Calculated properties

## amorphous 2:1:3 indium-gallium-zinc oxide, O atom (bonded to 2 In and 2 Zn; 2.95 Å from the defect) at an O vacancy holding two H (charge 0; as two H on metals; the missing O was bonded to 1 Ga and 3 Zn; nearest metals Zn at 1.9 Å, Zn at 2.0 Å, Zn at 2.5 Å, Ga at 3.2 Å and Zn at 3.3 Å)
DFT (r2SCAN) results
remark: not checked against measurements; a learned potential made the glass; with the core hole its sign may differ
initial-state O 1s binding-energy shift (relative to its element's mean in the defect-free film): -0.32 eV
initial-state O 1s binding-energy shift (relative to the same atom without the defect): 0.02 eV

## RuSi [Pm3̄m], niobium-for-silicon substitution (NbSi)
PBEsol on r2SCAN geometries results
remark: not checked against measurements; may not be converged with the cell's size
solution energy (against bulk Nb and bulk Si): 1.30 eV

## OsSi [Pm-3m], free-standing 2.29 nm thick (110) film, 11 atomic layers, 300 K, current along [1-10]
PBEsol on rescaled r2SCAN geometries results
remark: not checked against measurements
ballistic conductance per width: 12.9 G₀/nm
ballistic conductance per cross-sectional area: 0.439 ×10¹⁵ S/m²
ratio to the bulk's ballistic conductance per area: 0.933
ratio to the bulk's conductivity (at the same constant relaxation time): 0.573

## GaN, boron–fluorine defect pair (B(Ga)–Fᵢ), charge 0, spin 1/2, about Cs symmetry, nucleus: Ga with 4 N at 1.90 to 1.94 Å, 1.9 Å from the atom with the most spin, mean of 2 alike
hybrid DFT (HSE06) results
remark: the isotropic part lacks core polarization
principal ⁶⁹Ga hyperfine value (smallest in size): -58.2 MHz
principal ⁶⁹Ga hyperfine value (middle in size): -60.3 MHz
principal ⁶⁹Ga hyperfine value (largest in size): -62.1 MHz

## reaction Ru(acac)2* → Ru(acac)* + acac* on Al/Ru-terminated RuAl(110), acac: acetylacetonate
harmonic transition-state theory on r2SCAN+rVV10//rev-vdW-DF2 results
remark: the same calculation in rev-vdW-DF2 missed its lab check on barriers; a much lower path may exist; DFT didn't follow the whole path; the slab's lower magnetic state isn't used
log10 of the forward rate constant in s⁻¹ (200 °C): -5.2
log10 of the forward rate constant in s⁻¹ (300 °C): -1.9
log10 of the forward rate constant in s⁻¹ (400 °C): 0.4
log10 of the backward rate constant in s⁻¹ (300 °C, per site at unit coverages): -3.7

## decomposition of WO₂Cl₂* to WOCl₂* + O* over silicon-terminated tetragonal WSi₂(112) with preadsorbed hydrogen (7.2 atoms/nm²), 1.24 nm² cell
rev-vdW-DF2 results
remark: this method missed its lab check on clean surfaces' barriers; the layer rearranges into a higher form than its reference, and a lower one may exist
activation barrier from the adsorbed reactant: 0.97 eV

## Al(N(CH3)2) adsorbed on Al/Cu-terminated η2-CuAl(001) (axes b < c < a)
rev-vdW-DF2 results
shortest bond from adsorbate Al to surface Cu: 2.52 Å
shortest bond from adsorbate Al to surface Al: 2.58 Å
shortest bond from adsorbate N to surface Al: 2.02 Å
Al-N bond length within the adsorbate: 1.96 Å
C-N bond length within the adsorbate: 1.48 Å

## threefold-coordinated Si atom with one dangling bond and three O neighbours, near the interface between SiO₂ and Si₀.₇₅Ge₀.₂₅(110) strained to the Si lattice, 4.3 Å into the amorphous SiO2 from interface 2, total charge 0, reaction: Si-H + H2O → Si-OH + H2
DFT (r2SCAN) results
remark: one path at one site in one model; may include a change elsewhere in the stack; not checked against measurements
forward barrier: 0.88 eV
reverse barrier: 2.12 eV
reaction energy (final less initial state): -1.25 eV

## Nb [Im3̄m], cleavage along the (211) plane, cut between atomic planes 1.35 Å apart
DFT (r2SCAN) results
remark: r2SCAN probably overstates the clean faces' magnetism
largest atomic magnetic moment (at a rigid opening of 2.6 Å): 0.43 μB
largest atomic magnetic moment (at a rigid opening of 3.6 Å): 0.51 μB
largest atomic magnetic moment (rigidly separated, far apart): 0.52 μB

## gaseous NbF5(thf)⁺, doublet, in loosely held pieces, cation of: pentafluoro(tetrahydrofuran)niobium
ωB97X-D3(BJ) results
Hirshfeld charge on the Nb atom: 1.18 e
least positive Hirshfeld charge on one F atom: -0.29 e
most positive Hirshfeld charge on one F atom: -0.19 e
Hirshfeld spin population on the Nb atom: 0.00
Hirshfeld spin population on each F atom: 0.00

## NO(ads) on Ti₅Si₃(0001), mixed Si–Ti termination, 1.44 nm² cell
rev-vdW-DF2 results
remark: not checked against measurements
mean adsorption energy per adsorbate (negative if bound) (2.1 per nm²): -4.63 eV
mean adsorption energy per adsorbate (negative if bound) (2.8 per nm²): -4.12 eV
mean adsorption energy per adsorbate (negative if bound) (3.5 per nm²): -3.83 eV

## amorphous Ga-Zn oxide (Ga:Zn = 1:1), O atom (bonded to 2 Ga and 1 Zn; 2.57 Å from the defect) at an O vacancy with one H 4.0 Å away (charge -1; as H on metal; the missing O was bonded to 2 Ga and 2 Zn; the metals nearest to the vacant site are Ga at 1.3 Å, Zn at 1.8 Å, Zn at 2.1 Å, Zn at 3.2 Å and Zn at 3.4 Å)
LAK on r2SCAN geometries results
remark: such values missed their lab check; a learned potential made the glass; metals trap two of the electrons
quadrupole coupling C_Q of ¹⁷O: 4.13 MHz

## monoclinic HfO2 [P21/c], Sc on Hf's site next to Sc on Hf's site, charge -1, spin 1/2, about C1 symmetry, nucleus: Hf with 7 O at 2.04 to 2.23 Å, 2.21 Å from the atom with the most spin
DD-PBE0 on HSE06 geometries results
remark: this charge is never the stable one; the isotropic part lacks core polarization
isotropic ¹⁷⁷Hf hyperfine coupling a: -16.0 MHz
axial ¹⁷⁷Hf hyperfine coupling b (A∥ = a + 2b): -0.69 MHz

## gas-phase ligand-exchange intermediate (reactants Co(CH₂CHCH₂)(CO)₃ + SiCl₄, products CoCl(CO)₃ + SiCl₃CH₂CHCH₂), singlet, whose only reacting bonds are the old Co-C and the new Co-Cl
PW6B95-D3(BJ)//ωB97X-D3(BJ) results
remark: not checked against measurements
enthalpy at 298 K relative to the separated reactants: 116.0 kJ/mol

## initially bare α-quartz SiO2(0001), closed by siloxane bridges, after replacing 0.7 O per nm² by S, 1.44 nm² cell
HSE06//r2SCAN+rVV10 results
highest occupied level of the slab's upper half (relative to vacuum): -8.10 eV
lowest unoccupied level of the slab's upper half (relative to vacuum): -1.31 eV

## a-InZnO (In:Zn = 5:1), O atom (bonded to 4 In at 2.04 to 2.30 Å), defect-free, quenched sample 6
LAK on r2SCAN geometries results
remark: such values missed their lab check; a learned potential made the glass
quadrupole coupling C_Q of ¹⁷O: 2.47 MHz

## reaction of H₃PO₄ with GeH(OH)(SiH₃)₂ in aqueous solution to form H₂O and P(O)(OH)₂(OGeH(SiH₃)₂), undissociated molecules at 1 mol/L in pure water, no explicit solvent
r2SCAN-D4/SMD//B3LYP-D4 results
remark: checked against only a few measurements
Gibbs energy of reaction at 25 °C: -10.8 kJ/mol

## an S vacancy with added H near the interface of amorphous HfO2 on monolayer MoS2, 1.5 Å into the monolayer MoS2 from interface 1
TASK results
remark: one site in one model; one charge is only metastable; the passivant doesn't stay bonded at the defect; its depth differs with its charge; the same calculation in HSE06 missed its lab check
transition level above valence band of monolayer MoS2 (-1/-2): 2.44 eV

## bimolecular gas-phase insertion step SiF₂ + SiF₄ → SiF₃SiF₃
CCSD(T)//ωB97X-D3(BJ) results
remark: the same calculation in ωB97M-V missed its lab check on activation energies
activation enthalpy at 298 K (from separated reactants, singlet path): 92.5 kJ/mol

## N-substituted 4H-SiC (P63mc, dopant concentration 3.8×10²⁰ cm⁻³, 0.781% of Si positions), periodic array of neutral dopants, site beside 4 C (quasi-cubic), at the undoped r2SCAN lattice, site symmetry m
DFT (r2SCAN) results
remark: not checked against measurements; another form is close in energy, and other methods may prefer it
mean linear lattice strain if the cell were freed: -0.068 %
lattice strain along c if the cell were freed: -0.127 %
lattice strain perpendicular to c if the cell were freed: -0.039 %
linear lattice strain per dopant density: -1.81 Å³
theoretical change in the band gap from the dopants' lattice strain alone: 0.004 eV

## clean Pt(111) surface, surface Pt atom (bonded to 9 Pt, and to N of the adsorbate; 0.2 Å above the adsorbate-free surface's top heavy atom) beside reacted SiMe3(NHSiMe3) (split into C5H16NSi2 (on Pt) and CH3 (on Pt)), coverage 0.94 per nm²
r2SCAN ΔSCF on r2SCAN+rVV10 geometries results
remark: its lab check passed, but had no case like this; other products may be lower
core-level Pt 4f7/2 binding energy (from the Fermi level, calibrated to one measured line): 71.25 eV
core-level Pt 4f7/2 binding-energy shift (relative to the substrate's own line): 0.18 eV
initial-state part of the Pt 4f7/2 shift (relative to the substrate's own line): 0.08 eV
final-state (screening) part of the Pt 4f7/2 shift (relative to the substrate's own line): 0.10 eV

## SiMe3Cl adsorbed on Ge(110), with one H on each top Ge atom, coverage 0.74 per nm², intact
r2SCAN+rVV10 results
shortest nonbonded distance from adsorbate H to surface Ge: 3.25 Å

## gas-phase dissociative electron attachment e⁻ + Zr(NHMe)(NMe2)3 → Zr(NMe2)3 + NHMe⁻
PBE0-D3(BJ)//ωB97X-D3(BJ) results
remark: not checked against measurements
thermochemical threshold energy at 0 K: 3.57 eV

## amorphous Ta2O5 with 4.7 OH per nm², surface O atom (bonded to H and Ta, and to Hf of the adsorbate; 0.9 Å below the adsorbate-free surface's top heavy atom) beside the adsorbed product of the step O-H* + O-Hf(NEtMe)3* → (O)2Hf(NEtMe)2* + HNEtMe (earlier: Hf(NEtMe)4 binds at O-H and loses NEtMe as HNEtMe), coverage 0.79 per nm²
r2SCAN on r2SCAN+rVV10 geometries results
remark: one small patch, and a learned potential made the glass; the surface is metastable, as it has a lower form; the product may have lower forms
Bader charge of O (ground state): -1.34 e
Bader charge of O (with the core hole, counting its charge): -0.82 e